First-principles data

formula  case  theory  remark  result
monoclinic HfO₂(-111) hydroxylated to 2.3 bridged and 2.3 terminal OH groups/nm²  Hf atom (in HHfI2O; bonded to O and 2 I, and to 3 O of the surface) of the adsorbed product of the step O-HfI3* + H2O → O-HfI2(OH)* + HI (earlier: HfI4 binds at O-H and loses I as HI), surface concentration Γ = 0.76 nm⁻²  HSE06 ΔSCF on r2SCAN+rVV10 geometries  not checked against measurements; the product may have lower forms; less sure for a transition metal in a compound  shift in Hf 4f7/2 core ionisation energy relative to hafnium attached to 4 I in HfI₄ gas -1.44 eV
α-cristobalite SiO2(101) with 4.9 single silanols per nm²  Hf atom (in Cl3HfMgO; bonded to O and 3 Cl) of the adsorbed product of the step Mg-O-H* + HfCl4 → Mg-O-HfCl3* + HCl (earlier: MgCp2 binds at O-H and loses Cp as CpH, then H2O replaces the grafted group's Cp with OH, releasing CpH), coverage 0.61 per nm²  r2SCAN ΔSCF on r2SCAN+rVV10 geometries  not checked against measurements; the product may have lower forms; less sure for a transition metal in a compound  shift in Hf 4f7/2 core ionisation energy relative to hafnium attached to 4 Cl in HfCl₄ gas -1.68 eV; ΔBE_initial(Hf 4f7/2) vs. Hf bonded to 4 Cl in HfCl₄(g) -1.28 eV; Hf 4f7/2 core-level shift minus its initial-state part, relative to Hf bonded to 4 Cl in gas-phase HfCl₄ -0.40 eV
β-Si₃N₄(0001) surface with 6.0 NH₂ and 6.0 NH groups per nm²  Hf atom (in C12H27HfO3; bonded to 3 O, and to 2 N of the surface) of the adsorbed product of the step N-H* + Hf(OtBu)4 → N-Hf(OtBu)3* + tBuOH, surface concentration Γ = 0.67 nm⁻²  r2SCAN ΔSCF on r2SCAN+rVV10 geometries  not checked against measurements; the product may have lower forms; less sure for a transition metal in a compound  core-level Hf 4f7/2 binding-energy shift (relative to Hf bonded to 4 O in gaseous Hf(OtBu)4) -1.06 eV; initial-state part of the Hf 4f7/2 shift (relative to Hf bonded to 4 O in gaseous Hf(OtBu)4) -0.10 eV; final-state (screening) part of the Hf 4f7/2 shift (relative to Hf bonded to 4 O in gaseous Hf(OtBu)4) -0.96 eV